Calculated properties

We ran SevenNet-0 (machine-learned potential) on Al2In2NAs3 in Pm, monoclinic (uniaxial strain ∥ [100]: -2.4%) and found that its strain energy per atom is 1.255 meV atom⁻¹ and its σ (uniaxial, tension positive) is -0.723 GPa.
We ran PBE on BST50 in Fm-3m, cubic ((001)-plane biaxial strain: -4.5%) and found that its strain energy per atom is 61.84 meV atom⁻¹ and its average in-plane stress (σxx + σyy)/2 (tensile > 0) is -18.96 GPa.
We ran PBEsol on HgCdSTe in P3m1, trigonal ((0001)-plane biaxial strain: +1.6%) and found that its strain energy per atom is 3.305 meV atom⁻¹ and its average in-plane stress (σxx + σyy)/2 (tensile > 0) is 1.176 GPa.
We ran AM05 on calcium hexaboride in Pm-3m, cubic (uniaxial strain ∥ [001]: -1.5%) and found that its strain energy per atom is 4.011 meV atom⁻¹ and its σ (uniaxial, tension positive) is -6.951 GPa.
We ran PET-OMAD-S (machine-learned potential) on PbSi2Ge3 in C222, orthorhombic ((010)-plane biaxial strain: -1.5%) and found that its strain energy per atom is 3.024 meV atom⁻¹ and its average in-plane stress (σxx + σyy)/2 (tensile > 0) is -1.377 GPa.
We ran LDA on SnGeSi2O8 in C2, monoclinic ((001)-plane biaxial strain: -1.5%) (remark: doubtful: it includes the strain energy of another functional's geometry) and found that its strain energy per atom is -5.127 meV atom⁻¹.
When Au2PdPt in P2/m, monoclinic (uniaxial strain ∥ [001]: +1%) is calculated with SevenNet-0 (machine-learned potential), the strain energy per atom is 0.349 meV atom⁻¹ and the σ (uniaxial, tension positive) is 0.672 GPa.
When Sn2GeTe3 in P-3m1, trigonal (uniaxial strain ∥ [0001]: +2%) is calculated with PBEsol (remark: doubtful), the strain energy per atom is 1.776 meV atom⁻¹.
We ran MACE-MPA-0 (machine-learned potential) on a free-standing 2D crystal of Nb2PdS6 (biaxial strain ε∥ = +1%) and found that its strain energy per atom is 2.673 meV atom⁻¹ and its mean in-plane 2D stress (positive = tensile) is 1.257 N/m.
We ran GFN1-xTB (tight binding) on W2S3Se in P-3m1, trigonal ((0001) biaxial strain, ε∥ = +2.4%, ε⊥ = 0) and found that its strain energy per atom is 14.07 meV atom⁻¹ and its average in-plane stress (σxx + σyy)/2 (tensile > 0) is 5.113 GPa.
When NbTa4C5 in R-3m, rhombohedral ((0001)-plane biaxial strain: +1%) is calculated with SevenNet-0 (machine-learned potential), the strain energy per atom is 2.754 meV atom⁻¹ and the average in-plane stress (σxx + σyy)/2 (tensile > 0) is 3.878 GPa.
When SnTi2Ba3O9 in Cmmm, orthorhombic ((010)-plane biaxial strain: +1.5%) is calculated with rigid-ion Morse (force field), the strain energy per atom is 5.987 meV atom⁻¹ and the average in-plane stress (σxx + σyy)/2 (tensile > 0) is 4.727 GPa.
When AlGaP2 in P-4m2, tetragonal (uniaxial strain ∥ [100]: -0.75%) is calculated with GFN1-xTB (tight binding), the strain energy per atom is 0.403 meV atom⁻¹ and the σ (uniaxial, tension positive) is -0.786 GPa.
When Ga2CuInO4 in P-6m2, hexagonal ((10-10) biaxial strain, ε∥ = +1.6%, ε⊥ = 0) is calculated with PBEsol, the strain energy per atom is 6.932 meV atom⁻¹ and the average in-plane stress (σxx + σyy)/2 (tensile > 0) is 5.991 GPa.
When Pb2ScSbO6 in Fm-3m, cubic ((001) biaxial strain, ε∥ = +4.5%, ε⊥ = 0) is calculated with SevenNet-l3i5 (machine-learned potential), the strain energy per atom is 52.33 meV atom⁻¹ and the average in-plane stress (σxx + σyy)/2 (tensile > 0) is 12.02 GPa.
We ran r2SCAN on AlGaLi2O4 in C2/m, monoclinic ((001) biaxial strain, ε∥ = +3%, ε⊥ = 0) and found that its strain energy per atom is 14.95 meV atom⁻¹ and its average in-plane stress (σxx + σyy)/2 (tensile > 0) is 9.071 GPa.
We ran rev-vdW-DF2 on SnGe3SSe3 in Pm, monoclinic (uniaxial strain ∥ [010]: +3.6%) and found that its strain energy per atom is 4.656 meV atom⁻¹ and its σ (uniaxial, tension positive) is 1.723 GPa.
When MgGeN2 in P3m1 (-0.8% uniaxial strain along [0001]) is calculated with PET-OMat-S (machine-learned potential), the strain energy per atom is 0.679 meV atom⁻¹ and the σ (uniaxial, tension positive) is -2.130 GPa.
We ran PBEsol on Li16TaNbP8O in R3 (+1.5% biaxial strain in the (0001) plane, other dimensions held) and found that its strain energy per atom is 1.847 meV atom⁻¹ and its average in-plane stress (σxx + σyy)/2 (tensile > 0) is 1.466 GPa.
When a free-standing 2D crystal of GaInSe2 (+3.2% uniaxial strain along the shortest lattice vector) is calculated with PBE, the strain energy per atom is 5.101 meV atom⁻¹ and the 2D uniaxial stress σ (positive in tension) is 1.568 N/m.
We ran MACE-MPA-0 (machine-learned potential) on cupric oxide in P4_2/mmc, tetragonal ((001) biaxial strain, ε∥ = -2.25%, ε⊥ = 0) and found that its strain energy per atom is 9.137 meV atom⁻¹ and its average in-plane stress (σxx + σyy)/2 (tensile > 0) is -6.082 GPa.
When orthorhombic NiGe in Pnma (+2% uniaxial strain along [010], other dimensions held) is calculated with PET-OMAD-S (machine-learned potential), the strain energy per atom is 3.018 meV atom⁻¹ and the σ (uniaxial, tension positive) is 3.624 GPa.
We ran CHGNet 0.3.0 (machine-learned potential) on CoPtOSe in R3m, rhombohedral (uniaxial strain ∥ [11-20]: +3%) and found that its strain energy per atom is 1.058 meV atom⁻¹ and its σ (uniaxial, tension positive) is 0.688 GPa.
When Ru3Mo in P6_3/mmc, hexagonal ((0001) biaxial strain, ε∥ = +3%, ε⊥ = 0) is calculated with r2SCAN (remark: doubtful), the strain energy per atom is 53.57 meV atom⁻¹.
We ran PBE on scandium tantalate in Pnc2, orthorhombic (uniaxial strain ∥ [001]: +0.8%) and found that its strain energy per atom is 0.398 meV atom⁻¹ and its σ (uniaxial, tension positive) is 1.330 GPa.
We ran PBE+D3(BJ) on Hg2Cd2STe3 in Pm, monoclinic ((100)-plane biaxial strain: -1.2%) and found that its strain energy per atom is 1.112 meV atom⁻¹ and its average in-plane stress (σxx + σyy)/2 (tensile > 0) is -0.430 GPa.
When AlB2N3 in Imm2, orthorhombic (+1.5% shear deformation between [010] and [001]) is calculated with MACE-MPA-0 (machine-learned potential), the strain energy per atom is 1.191 meV atom⁻¹ and the shear stress is 3.474 GPa.
We ran PET-OMAD-S (machine-learned potential) on Nb4Ta2AsP5 in Imm2, orthorhombic ((001)-plane biaxial strain: -0.75%) and found that its strain energy per atom is 1.727 meV atom⁻¹ and its average in-plane stress (σxx + σyy)/2 (tensile > 0) is -2.398 GPa.
When WCrB2 in Amm2, orthorhombic ((100)-plane biaxial strain: +2.4%) is calculated with PET-OMat-S (machine-learned potential), the strain energy per atom is 17.79 meV atom⁻¹ and the average in-plane stress (σxx + σyy)/2 (tensile > 0) is 12.34 GPa.
When NbVO4 in Cmmm, orthorhombic ((100) biaxial strain, ε∥ = +1%, ε⊥ = 0) is calculated with PET-OMat-S (machine-learned potential), the strain energy per atom is 3.641 meV atom⁻¹ and the average in-plane stress (σxx + σyy)/2 (tensile > 0) is 4.811 GPa.
We ran LDA on lanthana in P-3m1, trigonal ((10-10)-plane biaxial strain: +1.2%) and found that its strain energy per atom is 1.702 meV atom⁻¹ and its average in-plane stress (σxx + σyy)/2 (tensile > 0) is 1.571 GPa.
We ran PBE on defect pyrochlore W2CsO6 ((001)-plane biaxial strain: +3%) and found that its strain energy per atom is 18.67 meV atom⁻¹ and its average in-plane stress (σxx + σyy)/2 (tensile > 0) is 6.485 GPa.